DFT results

At the DFT-HSE06 level, a Ga dangling bond (backed by three N) near the interface of SiO2 on the polar faces of Al0.25Ga0.75N (0.6 Å into the Al0.25Ga0.75N from interface 1, the metal face, (0001), of Al0.25Ga0.75N against SiO2, total charge 0, reaction: among the atoms of Ga• + H2S, a step that breaks Ga-O and S-H and forms Al-S, Ga-O and O-H) (remark: one path at one site in one model; a more direct path may be much lower; more than one step, with one saddle converged; not checked against measurements) shows a saddle-point energy relative to the neutral dangling bond and H₂S at infinite separation of 1.11 eV.